Within RPBE, Mg grain-boundary diffusion in fcc Cu along the Σ5 (210)[001] symmetric tilt boundary (remark: the same calculation in r2SCAN missed its lab check) is found to have an energy barrier for migration along [001] of the pair formed by Mg on a Cu site and a Cu vacancy of 1.13 eV, an energy barrier for migration along [1$\bar{2}$0] of the pair formed by Mg on a Cu site and a Cu vacancy of 1.13 eV and a migration energy of the Mg interstitial or interstitialcy along [001] of 1.25 eV.